Simulation summary

Formula	Symmetry	Case	Method	Result
intermetallic MoAl₂	P4/mmm	neutral Mo vacancy defect, 36-atom cell	PBE	density of states within about 0.4 eV of the Fermi level 0.492 states/eV per atom
iridium cobalt silicide IrCoSi₂	P2₁	(001) face, 4.6 Å film	PBE	surface energy 1.5 J/m²
C₅GeSi₆	C2	-	PBEsol	volume 12 Å³ per atom
K2S	Fm-3m	(111) surface, 4.3 Å film	r2SCAN	mean distance to the nearest neighbour 3.208 Å; distance between the film's outermost nuclei 2.137 Å; shortest distance between two atoms 3.208 Å